With rev-vdW-DF2//r²SCAN+rVV10, we obtain for the reaction 1/2 H2(g) → H(surface) on initially bare amorphous InGaZnO4, after adsorbing 5.2 H per nm² (1.16 nm² cell) (remark: not checked against measurements; a rebuilt layer, which a real surface needn't reach; one patch of a glass that a learned potential made) a mean reaction energy between zero coverage and this coverage of -0.58 eV and a mean energy change of the reaction on going from 3.4 nm⁻² to this coverage of -0.07 eV.

With HSE06//r²SCAN+rVV10, we obtain for the reaction OH(surface) + HF(g) → F(surface) + H2O(g) on low (α) cristobalite SiO₂(101) with 4.9 nm⁻² single silanols, after F substitution of 1.2 nm⁻² OH (periodic surface cell, 1.63 nm² in area) (remark: not checked against measurements) a mean reaction energy between zero coverage and this coverage of -0.38 eV and a mean energy change of the reaction on going from 0.6 nm⁻² to this coverage of -0.37 eV.

Calculations on the reaction OH(surface) + HF(g) → F(surface) + H2O(g) on amorphous HfO₂ with 6.7 × 10¹⁴ OH cm⁻² originally, after conversion of 6.7 × 10¹⁴ cm⁻² of them to F (periodic surface cell, 1.20 nm² in area) with HSE06//r²SCAN+rVV10 (remark: not checked against measurements; a rebuilt layer, which a real surface needn't reach; one patch of a glass that a learned potential made) yield a mean reaction energy between zero coverage and this coverage of -0.41 eV and a mean energy change of the reaction on going from 5.0 nm⁻² to this coverage of -0.16 eV.

Calculations on the reaction Cl(g) → Cl(surface) on initially bare Ir(111), after adsorbing 11.8 Cl per nm² (0.76 nm² cell) with rev-vdW-DF2//r²SCAN+rVV10 (remark: r2SCAN+rVV10 missed its lab check; a rebuilt layer, which a real surface needn't reach) yield a mean reaction energy between zero coverage and this coverage of -2.72 eV.

With HSE06//r²SCAN+rVV10, we obtain for the reaction HBr(g) → HBr(surface, split or whole) on restructured bare (010) surface of β-Ga₂O₃ following adsorption of 0.7 molecules of HBr per square nanometer (periodic surface cell, 1.37 nm² in area) (remark: not checked against measurements) a mean reaction energy between zero coverage and this coverage of -2.35 eV.

With rev-vdW-DF2//r²SCAN+rVV10, we obtain for the reaction HF(g) → HF(surface, split or whole) on F-containing a-Al₂O₃ with 5.4 HF/nm² adsorbed (rearranged structure) (periodic surface cell, 1.11 nm² in area) (remark: not checked against measurements; a rebuilt layer, which a real surface needn't reach; one patch of a glass that a learned potential made) a mean reaction energy between zero coverage and this coverage of -1.22 eV and a mean energy change of the reaction on going from 3.6 nm⁻² to this coverage of -1.13 eV.

With RPBE//r²SCAN+rVV10, we obtain for the reaction O(g) → O(surface) on O/Pt(111) with 30.0 O atoms nm⁻² adsorbed on the originally clean surface (periodic surface cell, 0.80 nm² in area) (remark: r2SCAN+rVV10 missed its lab check; a rebuilt layer, which a real surface needn't reach; r2SCAN+rVV10's magnetism here may be an artefact) a mean reaction energy between zero coverage and this coverage of -3.37 eV.

Calculations on the reaction OH(surface) + 1/2 Cl2(g) → Cl(surface) + 1/2 O2(g) + 1/2 H2(g) on β-Si₃N₄(0001) carrying OH at 6.0 per nm² and NH at 6.0 per nm², with 4.0 OH per nm² converted to Cl (periodic surface cell, 1.50 nm² in area) with rev-vdW-DF2//r²SCAN+rVV10 (remark: not checked against measurements; the starting surface has a lower form) yield a mean reaction energy between zero coverage and this coverage of 1.79 eV.

Calculations on the reaction 1/2 H2(g) → H(surface) on 4H-SiC(0001), with one H on each top Si atom, after adsorbing 4.1 H per nm² (periodic surface cell, 0.98 nm² in area) with rev-vdW-DF2//r²SCAN+rVV10 (remark: r2SCAN+rVV10 missed its lab check on metals; a rebuilt layer, which a real surface needn't reach; on the hexagonally stacked one of this polytype's two terraces) yield a mean reaction energy between zero coverage and this coverage of 0.45 eV and a mean energy change of the reaction on going from 2.0 nm⁻² to this coverage of 0.22 eV.

Calculations on the reaction HF(g) → HF(surface, split or whole) on initially bare MgO(100), after adsorbing 8.5 HF per nm² (1.41 nm² cell) with RPBE//r²SCAN+rVV10 (remark: not checked against measurements; a rebuilt layer, which a real surface needn't reach) yield a mean reaction energy between zero coverage and this coverage of -1.38 eV and a mean energy change of the reaction on going from 5.7 nm⁻² to this coverage of -1.25 eV.

With rev-vdW-DF2//r²SCAN+rVV10, we obtain for the reaction NH3(g) → N(surface) + 3/2 H2(g) on initially bare Al(111), after adsorbing 10.9 N per nm² (0.83 nm² cell) (remark: r2SCAN+rVV10 missed its lab check; a rebuilt layer, which a real surface needn't reach) a mean reaction energy between zero coverage and this coverage of -1.04 eV.

Calculations on the reaction S(g) → S(surface) on S/Mo(110) with 14.3 S atoms nm⁻² adsorbed on the originally clean surface (periodic surface cell, 0.84 nm² in area) with rev-vdW-DF2//r²SCAN+rVV10 (remark: r2SCAN+rVV10 missed its lab check; a rebuilt layer, which a real surface needn't reach) yield a mean reaction energy between zero coverage and this coverage of -5.06 eV.